orthorhombic LiSnI₃ [Cmc2₁] by HSE06+D3 (remark: with a line 88% as strong at 115 cm⁻¹) → position of the strongest IR peak (HSE06) 216 cm⁻¹
ZrMnIr [Imma], (101) surface by r²SCAN → surface energy σ 2.21 J m-2
monoclinic La₃Bi₂Te [C2/m] by r²SCAN → bulk resistivity at room temperature 27.1 micro-ohm cm
MoFeB [Pnma] by r²SCAN → average volume per atom 10.5 Å³ per atom
monoclinic Y₄TeS₅ [C2/m] by r²SCAN → calculated energy gap 0.68 eV
orthorhombic Ag₂SiTe₂Se [Cmc2₁], (110) facet by r²SCAN → surface energy σ 0.20 J m-2
monoclinic TaI₄ [C2/m], (301) facet by r²SCAN+rVV10 → surface energy σ 0.16 J m-2
tetragonal AgCu₂AsTe₄ [I4̄] by r²SCAN → average volume per atom 28.1 Å³ per atom
Ca3PdZn2 [Pnma] by r²SCAN → bulk modulus B 37 GPa
tetragonal Be₂TeSe [I4̄2d], temperature: 300, mass of: Be, mass: 22.0 by Boltzmann equation in the hybrid HSE06, with Be's mass set to 22 → coherence fraction κC/κL at 300 K (HSE06 phonon BTE, one element's mass changed) 0.00 %, four-phonon scattering fraction for heat-carrying phonons at 300 K (BTE, HSE06, one element's mass changed) 9.0 %, MFP above which phonons carry half of the heat at 300 K (HSE06 Boltzmann transport, mass of one element altered) 228.5 nm, a-axis phonon thermal conductivity κph at T = 300 K from HSE06 Boltzmann transport with one element's mass artificially changed 43.52 W/mK, κL along b at 300 K (BTE, HSE06, one element's mass modified) 43.52 W/mK, HSE06 phonon thermal conductivity in the c direction at 300 K from the Boltzmann transport equation with the mass of one atomic species changed 43.48 W/mK
rhombohedral YSc(BO₃)₂ [R3̄] by r²SCAN → static εr 12.8
tetragonal V₈Be [I4/mmm] by r²SCAN (remark: the magnetic order is undecided) → maximum atomic magnetic moment μ_max 0.52 Bohr magnetons, saturation magnetisation μ_0M_s 0.00 T, abs((N_↑ − N_↓)/(N_↑ + N_↓)) at EF 0.00 %, min(E_non-FM) − EFM -2 meV per magnetic atom